Computed values

crystal; symmetry; system; functional; r_min(Br–B), charge state q = +2 [Å]; off-center displacement of Br (charge state +2) [Å]; r_min(Br–B), charge state q = +1 [Å]; off-center displacement of Br (charge state +1) [Å]; r_min(Br–B), charge state q = 0 [Å]; off-center displacement of Br (charge state 0) [Å]
h-BN; P63/mmc; Br on N's site; r2SCAN+rVV10; 2.01; 1.02; 2.04; 1.20; 2.09; 1.40